r2SCAN+D3(BJ)-ATM gives an In₄GaP₅(112̄0) slab in R3m, no. 160 (film thickness 4.1 Å) a calculated electronic band gap of 2.09 eV. Experimentally, bulk Ga0.2In0.8P (alloy, F-43m) has a band gap of 1.54 eV (single crystal, 300 K, direct, absorption).
PBE+D3(BJ) predicts that SnPtS₄ in P2/m, no. 10 has an average volume per atom of 20.0 Å³ per atom.
DFT (PBE) gives RuCoPtNi in P4mm, no. 99 a density of states within about 0.4 eV of the Fermi energy of 1.304 states/eV per atom, a near-EF spin polarization of -13.60 % and a largest on-site spin moment of 1.147 μ_B.
DFT (PBEsol) predicts that a neutral In antisite on the As site (site 3 of 3) in In₂PAs in P1, no. 1 (24-site supercell) has a calculated energy gap between occupied and unoccupied states of 0.000 eV.
DFT (PBE) gives the (010) surface of HfPtSi in Pnma (5.9 Å film) a ⟨dNN⟩ of 2.537 angstrom, a vertical distance between the film's topmost and bottommost nuclei of 4.240 angstrom and a shortest interatomic distance of 2.353 angstrom.
DFT (r2SCAN) predicts that Mg₃ZnCd₂Te₆ in P31m, no. 157 has a directionally averaged hole effective mass (harmonic mean) of 0.345 m₀ and a formation energy referenced to the P3m1 phases of MgZnTe₂ and MgCdTe₂ of -3.684 meV per atom.
PBE0 gives Na₄Mg₂SeS₃ in Fmm2, no. 42 (remark: doubtful: it includes the strain energy of another functional's geometry) a formation energy referenced to the P4̄m2 phases of Na₂MgSe₂ and Na₂MgS₂ of 1.757 meV per atom.
DFT (LDA) gives a 2D sheet of Hf₂Zr₃S₁₀ an EA of 5.49 eV.
PET-OMat-S+D3(BJ) (machine-learned potential) predicts that InAlSbAs in P3m1, no. 156 has a C44 of 20.30 GPa, a νH of 0.296, a longitudinal sound velocity vl (polycrystalline) of 4.217 km/s, a speed of sound (shear waves, polycrystal) of 2.272 km/s and a Debye temperature derived from elastic moduli of 246.4 K.
DFT (PBEsol) predicts that a Pb₃STe₂(100) slab in I4/mmm, no. 139 (film thickness 8.9 Å) has an ionisation energy of 4.72 eV.
PET-MAD-S 1.6+D3(BJ) (machine-learned potential) gives a BaSrF₂Cl₂(110) slab in Imma, no. 74 (film thickness 6.5 Å) a specific surface energy of 0.64 J m-2.
DFT (PBEsol) gives AuCuSn₂ in P3̄m1, no. 164 a C13 of 63.57 GPa, a C33 of 173.2 GPa and a C44 of 43.57 GPa.
DFT (PBE) predicts that Cd₄SeS₂Te in Pm, no. 6 has a CBM effective mass of 0.07 m₀.
DFT (PBEsol) gives Hf2CN in R-3m a lattice parameter a of 3.223 angstrom and a c-axis lattice parameter of 15.79 angstrom.
DFT (PBEsol) predicts that Al4As3P in P-43m has a CBM effective mass of 0.30 m₀.
PBEsol0 predicts that a sheet of GeSSe in P3m1 (4 layers) (remark: doubtful: the step to a band edge, which was taken from another method's bands, may not hold here) has a calculated electronic band gap of 0.66 eV.
DFT (PBE) gives a neutral N vacancy (next to 3 Mo and 3 W) in WMo3N4 in P-3m1 (32-atom cell, from the pure elements) (remark: doubtful: it includes the strain energy of another functional's geometry) a formation energy E_f of 1.11 eV.
DFT (r2SCAN) gives a rock salt TiN(110) slab in Fm3̄m, no. 225 (film thickness 7.4 Å) a density of states within about 0.2 eV of the Fermi energy of 0.462 states/eV per atom.
RPBE gives the (10-10) surface of K2GeF6 in P-3m1 (9.7 Å film) (remark: doubtful: it includes the strain energy of another functional's geometry) a specific surface energy of 0.20 J m-2.
HSE06@PBE predicts that the (110) surface of Na2LiGaAs2 in Cmce (13.9 Å film) has an ionisation energy of 4.47 eV.
DFT (PBEsol) predicts that SnGe₄ in C2/m, no. 12 has a density of states within about 0.4 eV of the Fermi energy of 0.071 states/eV per atom.
DFT (PBEsol) gives Ge in P3̄m1, no. 164 a lattice parameter a of 4.007 angstrom and a c-axis lattice parameter of 6.605 angstrom.
DFT (PBE) predicts that Ta₂NbGe₆ in C222, no. 21 has a density of states within about 0.4 eV of the Fermi energy of 0.347 states/eV per atom.
PET-MAD-S 1.6 (machine-learned potential) predicts that In₃Ga₂P₅ in Imm2, no. 44 has an arithmetic mean of the Voigt and Reuss shear moduli of 37.63 GPa, an aggregate Young's modulus Y (VRH) of 95.51 GPa, a maximum phonon frequency at Γ (simulation cell) of 360.5 cm-1, a νH of 0.269, an empirically estimated Vickers hardness of 5.682 GPa and a longitudinal sound velocity vl (polycrystalline) of 5.126 km/s.